DFT results

Calculations on NbP (001) on a monoclinic HfZrO4 (001) [ferroelectric hafnia (100)] substrate with r2SCAN+rVV10 yield a potential step due to the interface dipole of 0.02 eV.
With r2SCAN+rVV10 with HSE06 band edges, we obtain for Fd-3m Ge(110) on Fd-3m Si(110), fit 3 (remark: this method missed its lab check) a barrier height for electrons going from Si to Ge of 0.42 eV. In the lab, the interface of Si with Ge shows a conduction band offset of 0.05 eV (in size, (001) face, Ge deposited by CVD on (001) Si, probably not pseudomorphic, reverse-bias capacitance).
With r2SCAN + SOC, we obtain for Ti2Fe2Ir2InGa (P-4m2) a magnetocrystalline energy of -1.0 meV per magnetic atom.
With r2SCAN+rVV10 shifted to the HSE06 gap, we obtain for K8Br4Cl3 (C2/m) a refractive index at 589 nm for light polarized at 5° to a of 2.08, a refractive index along the b axis at 589 nm of 2.31 and a refractive index at 589 nm for light polarized nearly perpendicular to the ab plane of 2.39.
Calculations on BiPO4 (0001) covered by Hf2S (10-10) with r2SCAN+rVV10 with HSE06 band edges (remark: this method failed a lab check: a barrier's change between two metals on one substrate) yield a Schottky barrier to the conduction band of 1.09 eV.
Calculations on Y6IrCu5 (Cmmm) with r²SCAN yield an electric field gradient Vzz at Ir of -2.35 ×10²¹ V/m², a η of the EFG at Ir of 0.27, a magnitude of CQ(Ir) of 46.4 MHz and a highest nuclear quadrupole resonance frequency of iridium of 23.4 MHz.
With r2SCAN+rVV10 with HSE06 band edges, we obtain for Fm-3m PbSe(111) on R-3m YOF(0001) (remark: this method missed its lab check) a barrier height for electrons going from YOF to PbSe of -2.95 eV.
Calculations on Sc4Au2In5 (P2/m) with r²SCAN yield an electric field gradient Vzz at Au of 20.5 ×10²¹ V/m², a η of the EFG at Au of 0.86, a magnitude of CQ(Au) of 272 MHz and a highest nuclear quadrupole resonance frequency of gold of 151 MHz.